Calculations on the product complex of the gas-phase protolysis WF6 + H2O2 → W(OOH)F5 + HF (singlet) with ωB97X-D3(BJ) yield a ΔS(298 K, 1 bar) relative to separated reactants of -142.0 J/(mol K) and a Hirshfeld partial charge summed over the first reactant's atoms of -0.17 e.

With r²SCAN+rVV10//rev-vdW-DF2, we obtain for the reaction Ni(CH2CHCH2)(CH2CHCH)* → Ni(CH2CHCH2)* + CH2CHCH* on Si-terminated NiSi2(111) (remark: the same calculation in rev-vdW-DF2 missed its lab check) an energy barrier for the surface reaction from the adsorbed initial state of 0.19 eV.

With HSE06-D3(BJ)//r²SCAN+rVV10, we obtain for the reaction Hf(OiPr)4 → Hf(OiPr)3* + OiPr* (with further changes of bonds; Hf(OiPr)4 = tetraisopropoxohafnium) on model native oxide of Cu: Cu2O(100), bridging OH coverage 5.6 per nm² (cell footprint 1.43 nm²) (remark: r2SCAN+rVV10 missed its lab check on barriers; a lower path may exist; crowded by its periodic images) a transition-state energy relative to the separated reactants of -0.97 eV.

With scalar-relativistic r²SCAN, we obtain for an isolated pair of neutral H and Fe atoms (lowest electronic state found, positive if the Fe end is positive) a dipole moment at a separation of 0.05 Å of 0.34 D, a dipole moment at a separation of 0.07 Å of 0.43 D, a dipole moment at a separation of 0.1 Å of 0.42 D, a dipole moment at a separation of 0.125 Å of 0.22 D, a dipole moment at a separation of 0.15 Å of 0.20 D and a dipole moment at a separation of 0.2 Å of 0.21 D.

With rev-vdW-DF2//r²SCAN+rVV10, we obtain for adsorbed AlCl3 on Si(110):H with every surface Si site bearing one H (coverage 0.80 × 10¹⁴ cm⁻², molecular state) (remark: not checked against measurements; counts from the monomer, though the vapour can be largely dimers) an E_ads (negative for stable adsorption) of -0.63 eV.

Calculations on an H atom (neighbours Zn at 1.75 Å (which has 2 O), Zn at 1.77 Å (3 O); nearest O at 2.61 and 2.91 Å) at an O vacancy holding two H (charge +1; as two H on metals; the missing O was bonded to 1 Ga and 2 Zn; nearest metals Zn at 1.8 Å, Ga at 2.2 Å, Zn at 2.5 Å, Zn at 3.3 Å and Ga at 3.7 Å) in amorphous InGaZnO4 of low density (5.53 g/cm³) with HSE06 on r²SCAN geometries (remark: a learned potential made the glass; the structure isn't a minimum in HSE06; this form is never the stable one in HSE06) yield a ¹H Fermi contact hyperfine coupling of 580 MHz, a principal ¹H hyperfine coupling constant of least magnitude of 579 MHz, a ¹H A-tensor principal value (middle by absolute value) of 580 MHz and a largest-magnitude eigenvalue of the ¹H hyperfine matrix of 582 MHz.

Calculations on an isolated pair of neutral I and Os atoms (lowest electronic state found, the interaction energy over the bare nuclei's repulsion) with scalar-relativistic r²SCAN (remark: not checked against measurements) yield a screening function φ(0.4 Å) of 0.0594, a screening function φ(0.45 Å) of 0.0464, a screening function φ(0.5 Å) of 0.0371, a screening function φ(0.6 Å) of 0.0247, a screening function φ(0.7 Å) of 0.0166 and a screening function φ(0.8 Å) of 0.0112.

Calculations on solid Y(C5Me5)2(allyl) (P21/c molecular crystal with 4 formula units in the primitive unit cell) with PBE0-D4//rev-vdW-DF2 (remark: the same calculation in rev-vdW-DF2 missed its lab check on differences between like compounds) yield a ΔE_sub (static, no vibrations) of 104.5 kJ/mol, a subl. enthalpy (298 K, ΔE_static − 2RT approximation) of 99.5 kJ/mol and a van der Waals (D4) contribution to the static-lattice sublimation energy of 123.0 kJ/mol.

With r²SCAN+rVV10, we obtain for polar orthorhombic ZrO2 (space group Pca2_1) with 12.5% of the cations replaced by Sc and 12.5% by Ta (σ = 0, single SQS configuration, Zr24Sc4Ta4O64) a direction-averaged clamped-strain static permittivity of 25.3, a static dielectric tensor component ε11 at fixed strain, with 1 along the long axis a of 21.9, a clamped static relative permittivity along b of 27.3 and a static dielectric constant parallel to the polarization axis c at constant strain of 26.9.

Calculations on substitutional N on the O site in amorphous Ga-Zn-O (Ga:Zn = 2:1) (charge +1, as N bonded to an O, with O bonded to Ga at 1.87 Å, and N bonded to Ga at 1.94 Å, Ga at 1.96 Å, Zn at 1.96 Å) with r2SCAN (remark: a learned potential made the glass) yield an O-N bond length of 1.506 Å, a highest harmonic frequency from a partial Hessian of the defect atoms only of 833 cm-1, a Bader partial charge on that oxygen of -0.87 e and a Bader partial charge on that nitrogen of -0.93 e.

With rev-vdW-DF2, we obtain for CH3NC(CH2)NCH3* on the Si-terminated RhSi(011) surface (MnP structure type, axes b < a < c) a minimum adsorbate–surface C–Rh distance of 2.36 Å, a minimum adsorbate–surface N–Si distance of 1.80 Å, a r(C–C) within the adsorbate of 1.40 Å and a maximum C-N bond length within the adsorbate of 1.47 Å.

With r2SCAN, we obtain for Ga2RuLi [Fm-3m] (remark: not checked against measurements) a ballistic conductance per unit area across the (001) plane of 0.857 ×10¹⁵ S/m², a ballistic conductance per unit area across the (110) plane of 0.853 ×10¹⁵ S/m², a ballistic conductance per unit area across the (111) plane of 0.847 ×10¹⁵ S/m² and an average Sharvin conductance per unit area over all plane orientations of 0.855 ×10¹⁵ S/m².

With HSE06, we obtain for the Fe interstitial (Fe_i) in sapphire (alumina) (remark: a lower state may be missing; this method missed its lab check) a minimum stable charge q_min of -2 e.

With PBE0-D3(BJ)/SMD//B3LYP-D4 with 12 explicit outer waters, we obtain for [Co(NH2OH)(H2O)5]2+ = [Co(NH2OH)(OH)(H2O)4]+ + H+ (aqueous) (ligand, in any protonation state: hydroxylamine) (remark: the same calculation in ωB97M-V/SMD missed its lab check; the method's mean absolute error on like measurements is 2.2 log units) an acid ionization constant (pK_a) at 25 °C of 5.6.

Calculations on gaseous SnMe3Br⁺ (doublet, cation of: bromotrimethyltin) with ωB97X-D3(BJ) yield a q_Hirshfeld(Sn) of 0.65 e, a least positive Hirshfeld charge on one methyl ligand of 0.06 e, a highest signed partial charge on one Me ligand (Hirshfeld partitioning) of 0.28 e, a q_Hirshfeld(Br) of -0.05 e, a Hirshfeld Nα − Nβ for the Sn atom of 0.14 and a lowest methyl ligand spin population (Hirshfeld) of 0.04.

Calculations on an isolated pair of neutral Li and Co atoms (lowest electronic state found, relative to the separate atoms) with scalar-relativistic MP2 (remark: not checked against measurements; less sure, as one determinant describes the pair poorly) yield an interatomic potential at 1.2 Å of 5.211 eV.

With r2SCAN, we obtain for cadmium telluride [F-43m] (under uniaxial tension along [100], all other stress components relaxed) (remark: past the first instability in r2SCAN) a ρv² of the slowest elastic wave at 32.5% elongation of -0.6 GPa, a ρv² of the slowest elastic wave at 35% elongation of -1.7 GPa and a ρv² of the slowest elastic wave at 40% elongation of -7.2 GPa.

With scalar-relativistic MP2, we obtain for an isolated H⁰–W⁰ atom pair (most stable electronic state found within the spin-unrestricted approach) (remark: unlike r2SCAN's) a net number of unpaired electrons at 0.6 Å of 3, a net number of unpaired electrons at 0.7 Å of 3 and a net number of unpaired electrons at 0.8 Å of 3.

Calculations on interstitial Ga in amorphous AlN (charge state +3, ground-state site in each structural model, averaged over models) with r2SCAN (remark: a learned potential made the glass) yield a Bader charge of Ga of 1.60 e and a N↑ − N↓ of 0 Bohr magnetons.

Calculations on single-atom Al on a free-standing graphene monolayer with a C divacancy (at its final position after adsorption) with r²SCAN+rVV10 yield a Bader charge of Al of 0.84 e and a minimum Al–C distance of 2.35 Å.

With PBEsol + Landauer transport, we obtain for interstitially dissolved oxygen at the asymmetric 22° boundary between (10 -9 -1 7) and (5 -11 6 7) facing planes in hcp ruthenium (site 55 of 136, sorted from most to least stable with an ML potential, 0.84 solute atoms nm⁻²) (remark: the same calculation in r2SCAN missed its lab check on pure metals' clean boundaries) an excess specific resistance relative to the clean boundary of -0.010 fΩ m², a resistance–area product (RA) of 0.657 fΩ m², a mean electron reflectivity seen from the (10 -9 -1 7) grain of 50.4 %, a mean electron reflectivity seen from the (5 -11 6 7) grain of 51.5 % and a specific Landauer conductance (per unit area) of 0.7751 ×10¹⁵ S/m².

With r²SCAN with a full core hole, we obtain for an O atom (neighbours Zn at 2.00 Å (which has 4 O), In at 2.09 Å (5 O), In at 2.20 Å (5 O), In at 2.45 Å (6 O); 2.23 Å from the defect) at an O vacancy (charge +2; the missing O was bonded to 2 In, 1 Ga and 1 Zn; nearest metals Zn at 2.0 Å, In at 2.3 Å, In at 2.4 Å, Ga at 2.5 Å and Ga at 2.7 Å) in amorphous In-Ga-Zn-O (In:Ga:Zn = 4:2:3) (1 eV broadening, energies calibrated against the measured ZnO peak) (remark: not checked against measurements; a learned potential made the glass) an absolute height of the 1st of 3 peaks in the oxygen K-edge absorption spectrum of 1.06 Mb, a cross section at the 2nd of 3 maxima in the O K-edge NEXAFS of 0.78 Mb and an O K-edge absorption cross section at the 3rd of 3 peaks of 0.37 Mb.

With scalar-relativistic LDA, we obtain for an isolated Co⁰–Sr⁰ atom pair (vs. Ecm, classical scattering on the repulsive part of V(r), lowest state found) (remark: not checked against measurements) a diffusion cross section at 100 eV of 3.59 Å², a diffusion cross section at 300 eV of 2.33 Å², a diffusion cross section at 1000 eV of 1.33 Å² and a diffusion cross section at 3000 eV of 0.688 Å².

Calculations on the gas-phase reaction MoCl5 + Si(OH)(CH3)(OSiH3)2 → Mo(OSi(CH3)(OSiH3)2)Cl4 + HCl (second reactant: a molecular model of a silanol beside a methyl; surface modeled: a low-k organosilicate) with PBE0-D3(BJ)//ωB97X-D3(BJ) (remark: not checked against measurements) yield an enthalpy of activation at 298 K (doublet pathway, from separated reactants) of -16.3 kJ/mol.